DFT results

compound	case	theory	remark	result
B atom transfer from adsorbed BBB to the Si-terminated NiSi2(111) surface, leaving B2*	-	RPBE//rev-vdW-DF2	not checked against measurements; the surface itself rearranges	reaction energy with each species adsorbed separately 0.94 eV
elementary step Mo((CH3)3CN)(NH)* → Mo(NH)* + (CH3)3CN* over β-Mo2N(001) with mixed Mo/N termination	-	optB88-vdW//rev-vdW-DF2	this method puts whole depositions too far uphill; the program warned about an electronic state	reaction energy with each species adsorbed separately 1.15 eV
otherwise clean Si(001)-2×1, with its top two layers of Ge	reaction H* + H* → H2(g) (recombinative desorption) at the two atoms of one dimer (Ge-H and Ge-H), 2.36 nm² cell	r²SCAN+rVV10	not checked against measurements; other bonds change too; the surface rearranged as it relaxed	energy of reaction to the separated products 1.21 eV; reaction energy to the adsorbed products, before desorption 1.13 eV; energy of desorption of the gaseous product 0.08 eV
dissociation step *CHCHCHC → *C2H2 + *CHC on the (110) facet of RhAl terminated by both Al and Rh	-	rev-vdW-DF2	not checked against measurements	reaction energy with each species adsorbed separately -0.07 eV